Calculated properties

SrCu₃Ga₂ (Cmcm) | r²SCAN | density of electronic states at εF: 0.42 per eV per atom
Y₄Ir₃Ag (P4/mmm) | r²SCAN | density of electronic states at εF: 0.50 per eV per atom
ZrZnSb₂ (Amm2) | r²SCAN | density of electronic states at εF: 0.53 per eV per atom
Eu₂Cu₅Al₅ (Pmmm) | r²SCAN | density of electronic states at εF: 0.58 per eV per atom
MnGeSe₃ (R-3) | r²SCAN+rVV10 | density of electronic states at εF: 0.41 per eV per atom
La₂PdGa₂ (C2/m) | r²SCAN | density of electronic states at εF: 0.34 per eV per atom
Ba2Ca2Au3 (C2/m) | r²SCAN | density of electronic states at εF: 0.58 per eV per atom
Ca₂YGa₄ (Immm) | r²SCAN | density of electronic states at εF: 0.41 per eV per atom
HfRh₂ (Pnma) | r²SCAN | density of electronic states at εF: 0.55 per eV per atom
Ag₄BiF₁₀ (I4/m) | r²SCAN | density of electronic states at εF: 0.23 per eV per atom
Sr₅In₆ (P-6m2) | r²SCAN | density of electronic states at εF: 0.46 per eV per atom
Ba₄Ta₃VO₁₂ (Im-3m) | r²SCAN+U | density of electronic states at εF: 0.14 per eV per atom
YPd2Zn10 (Fmmm) | r²SCAN | density of electronic states at εF: 0.42 per eV per atom
LaIrPt (P-6m2) | r²SCAN | density of electronic states at εF: 0.25 per eV per atom
Ag4Au4Te (I4/mmm) | r²SCAN | density of electronic states at εF: 0.31 per eV per atom
Ag3OsBr9 (Cc) | r²SCAN+rVV10 | density of electronic states at εF: 0.38 per eV per atom